the reaction CH4* → CH3* + H* on Al-terminated γ-TiAl(110) precovered with 10.2 CH3 per nm² (1.37 nm² surface supercell) was studied in rev-vdW-DF2 (remark: this method missed its lab check on clean surfaces' barriers; the layer has a lower arrangement that the search missed; the surface itself rearranges; counts from the reactant's rearranged layer; may include a further rebuilding of the surface), where its transition-state energy relative to the gas-phase reactant equals 2.12 eV and its ΔΔE_TS (covered − clean, each vs. gas phase) equals 0.74 eV.
Within RPBE//rev-vdW-DF2, the reaction Cu(hfac)(cod)* → Cu(CF3C(O)CC(CF3)O)(cod)* + H* on Al-terminated θ-CuAl2(001) precovered with 21.9 Cu per nm² (1.83 nm² cell, cod: 1,5-cyclooctadiene, hfac: hexafluoroacetylacetonate) (remark: the barrier may be far too high, as the path may not begin at the reactant's lowest pose; counts from the reactant's rearranged layer; the top may be too high, as its layer is in a higher form than the reactant's; the layer is metastable) is found to have a transition-state energy relative to the gas-phase reactant of 1.46 eV.